Computed values

Compound	Case	Theory	Remark	Result
gas-phase dissociation GaMe3(OMe2) → GaMe2(OMe2) + CH3	-	r2SCAN-D4//ωB97X-D3(BJ)	not checked against measurements	bond cleavage energy at 0 K 3.06 eV
α-alumina	Si_Al, charge 0, spin 1/2, about C3 symmetry, nucleus: Al with 6 O at 1.84 to 1.98 Å, 3.37 Å from the atom with the most spin, mean of 3 alike	PBEsol on HSE06 geometries	this charge is never the stable one	aluminum-27 nuclear quadrupole coupling eQV_zz/h 2.54 MHz; Voronoi spin population of the atom 0.005 electrons